Compound, Case, Functional, Remark, Transition level above valence band of GaN (0/-1) [eV]
Ga_Si near the interface of the Si3N4-capped polar faces of GaN, "4.0 Å into the amorphous Si3N4 from interface 1, the Ga face, (0001), of GaN against Si3N4, at a site bonded to 4 N", TASK, one site in one model; one charge is only metastable; the glass itself may hold the carrier; the same calculation in HSE06 missed its lab check, 0.39